Calculated properties

Fe2Ni2Ir in C2/m / r2SCAN / B_0 216 GPa
LiBa2ReN4 in P21/m / r2SCAN / effective mass of holes in the [101] direction 2.7 m_e / hole eff. mass (b direction) 3.8 m_e / effective mass of holes in a direction inclined at 8° to [10−1] 27 m_e